r2SCAN+D3(BJ)-ATM+SOC run on ordered Ta0.8Nb0.2Mo in No. 123, (110) slab, thickness t = 6.8 Å finished: E_vac − EF = 4.71 eV
GGA-PBEsol run on HfRuNiSi2 in No. 119, (100) slab, thickness t = 7.6 Å finished: E_vac − EF = 4.64 eV
r²SCAN run on CuInSn, (101)-oriented slab, ~11 Å thick ({111} of the parent cubic lattice), outermost In replaced by Au finished: E_vac − EF = 4.59 eV
rev-vdW-DF2 run on Y5RuAg4, (101)-oriented slab, approximately 10 Å thick, indexed in the ordered unit cell, with Cu on the outermost Ag sites finished: E_vac − EF = 3.63 eV